First-principles data

According to ωB97M-V//ωB97X-D3(BJ), the gas-phase dissociative electron attachment e⁻ + LaCp2H → LaCp2⁻ + H (remark: not checked against measurements; a ground state's spin is unsure; spin-contaminated) has an Eth (thermochemical, 0 K) of 2.63 eV. At the r²SCAN level, an O atom (bonded to 4 Zn; 3.77 Å from the defect) at interstitial H (charge +1; as a hydroxyl; nearest metals Zn at 2.5 Å, Zn at 2.5 Å, Zn at 2.6 Å, In at 2.7 Å and In at 3.2 Å) in In-Ga-Zn oxide (amorphous, 2:1:3 metal atomic ratio) (remark: not checked against measurements; a learned potential made the glass; includes a lasting rearrangement of the glass; without the cell's charged background, about 0.2 eV higher per unit of positive charge; with the core hole its sign may differ) shows a ΔEB(O 1s, initial state) with respect to the pristine-film O average of 0.36 eV and an initial-state O 1s core-level shift (CLS) from the same atom's binding energy in the pristine structure of 0.06 eV. At the r2SCAN+rVV10//rev-vdW-DF2 level, CuI on the C2H5-modified CuAl2(001) slab (θ phase, aluminum termination, initial C2H5 surface density 6.2 per nm²) (periodic surface cell of 1.46 square nanometres) (remark: the same calculation in rev-vdW-DF2 missed its lab check on clean surfaces; the surface itself rearranges; the layer rearranges into a higher form than its reference, and a lower one may exist; the layer has a lower arrangement that the search missed) shows an adsorption energy ΔE_ads (exothermic negative) of -2.97 eV and an E_ads − E_ads(clean surface), positive if weaker of 0.54 eV. At the r²SCAN level, a Co interstitial defect in 4H-SiC (4H polytype, charge +1, 2 unpaired electrons) shows a minimum principal value of the onsite force-constant tensor Φii of the cobalt atom of 9.9 eV/Å², a middle eigenvalue of the on-site force-constant matrix of Co of 19.8 eV/Å² and a Co self-force constant along the stiffest principal axis of 19.8 eV/Å². According to HSE, a pair made of an O interstitial and an O interstitial in HfO2 (Pca21) (charge +1, spin 1/2, about C1 symmetry, nucleus: O with 3 Hf at 2.06 to 2.18 Å, 3.36 Å from the atom with the most spin) (remark: this charge is never the stable one; the electron may be partly the host's own) has a p-projected spin magnetization within the atom's PAW sphere of 0.016 electrons. According to PBEsol + harmonic transition-state theory on rescaled r2SCAN geometries and vibrations, F_i migration in W2C (P-31m) ((001) in-plane, fastest direction overall, F2 gas at 1 bar, extrapolated from infinite dilution assuming no compound forms) (remark: not checked against measurements; reaching this path from the most stable site may cost more) has a log₁₀ of the permeability Φ (atoms m⁻¹ s⁻¹) at 100 °C of -2.1, a log₁₀ of the permeability Φ (atoms m⁻¹ s⁻¹) at 400 °C of 6.9 and a log₁₀ of the permeability Φ (atoms m⁻¹ s⁻¹) at 800 °C of 11.1. According to PBE0-D3(BJ)//ωB97X-D3(BJ), the gas-phase protolysis SiH(N(CH3)2)(OH)2 + H2O → Si(N(CH3)2)(OH)3 + H2 (remark: the same calculation in ωB97M-V missed its lab check on activation energies) has an activation enthalpy ΔH‡ at 298 K for the singlet pathway from isolated reactants of 112.0 kJ/mol. At the G0W0@ωB97X-D3(BJ)//ωB97X-D3(BJ) level, gaseous SiEtCl3 (name: trichloro(ethyl)silane) (remark: not checked against measurements) shows an IE of occupied level 12, numbered from the top with degenerate levels merged of 21.2 eV, an IE of occupied level 13, numbered from the top with degenerate levels merged of 24.8 eV, an IE of occupied level 14, numbered from the top with degenerate levels merged of 25.4 eV and an IE of occupied level 15, numbered from the top with degenerate levels merged of 26.4 eV.